First-principles data

1. ZnO-Ga$_2$O$_3$ glass (28.2 mol% Ga$_2$O$_3$, balance ZnO): r2SCAN+rVV10 (remark: a learned potential made the glass) density 5.363 g/cm^3, Young modulus 96.5 GPa, average cation CN 4.32, avg. bond length 1.937 Å, E$_{form}$ -1.78 eV/atom
2. Bi$_2$O$_3$-Nb$_2$O$_5$-GeO$_2$-Al$_2$O$_3$ glass (23 mol% GeO$_2$, 22.1 mol% Nb$_2$O$_5$ and 4.4 mol% Al$_2$O$_3$, balance Bi$_2$O$_3$): r2SCAN+rVV10 (remark: a learned potential made the glass) density 7.020 g/cm^3, Young modulus 59.2 GPa, average cation CN 5.48, avg. bond length 2.159 Å, E$_{form}$ -1.98 eV/atom
3. amorphous Ta66Hf19Nb15 oxide: r2SCAN+rVV10 (remark: a learned potential made the glass) density 7.207 g/cm^3, Young modulus 88.1 GPa, average cation CN 5.69, avg. bond length 1.979 Å, E$_{form}$ -3.10 eV/atom
4. amorphous Al54Si37Ta9 oxide: a learned potential density 3.106 g/cm^3, number density n 74.51 atoms/nm³, average cation coordination 4.297
5. Al$_2$O$_3$-doped SiO$_2$ glass (5.8 mol% Al$_2$O$_3$): r2SCAN (remark: a learned potential made the glass) ε$_s$ 4.01
6. SnO$_2$-ZnO-Al$_2$O$_3$-Ga$_2$O$_3$ glass (33.3 mol% ZnO, 12.3 mol% Al$_2$O$_3$ and 11.1 mol% Ga$_2$O$_3$, balance SnO$_2$): r2SCAN (remark: a learned potential made the glass) ε$_s$ 12.1
7. Te$_{43.9}$Se$_{33.1}$Si$_{17}$Ga$_6$ glass: a learned potential density 4.377 g/cm^3, number density n 28.93 atoms/nm³, MCN 2.534
8. La$_2$O$_3$-HfO$_2$ glass (41.8 mol% La$_2$O$_3$, balance HfO$_2$): r2SCAN with HSE06's shift (remark: a learned potential made the glass) calculated Tauc bandgap E$_g$ 5.25 eV, index of refraction (n) for 633 nm light 2.066
9. Si$_{0.5}$Se$_{0.5}$ glass: r2SCAN with HSE06's shift (remark: a learned potential made the glass) index of refraction (n) for 1550 nm light 2.543
10. Te$_{29.9}$As$_{24}$S$_{22.6}$Ga$_{12}$Ge$_{11.5}$ glass: r2SCAN+D3 (remark: a learned potential made the glass) E$_{form}$ -0.149 eV/atom
11. Ta$_{77}$Si$_{23}$ glass: r2SCAN (remark: a learned potential made the glass) density 14.01 g/cm^3, average coordination number Z 12.3, avg. bond length 2.917 Å, E$_{form}$ -0.164 eV/atom
12. Se$_{52}$Sb$_{40}$Ge$_8$ glass: r2SCAN with HSE06's shift (remark: a learned potential made the glass) index of refraction (n) for 1550 nm light 3.655
13. Ge$_{38}$Se$_{37}$As$_{25}$ glass: r2SCAN+rVV10 (remark: a learned potential made the glass) density 4.740 g/cm^3, Young modulus 29.8 GPa, average coordination number Z 3.00, avg. bond length 2.455 Å, E$_{form}$ -0.0606 eV/atom
14. HfO$_2$-Sc$_2$O$_3$ glass (30.7 mol% Sc$_2$O$_3$, balance HfO$_2$): r2SCAN (remark: a learned potential made the glass) ε$_s$ 19.9
15. amorphous Sb17Te83: HSE06 (remark: a learned potential made the glass) calculated E$_{gap}$ (excl. tail states) 1.03 eV
16. Sn$_{0.64}$In$_{0.36}$O$_{1.82}$ glass: r2SCAN with HSE06's shift (remark: a learned potential made the glass) index of refraction (n) for 633 nm light 2.093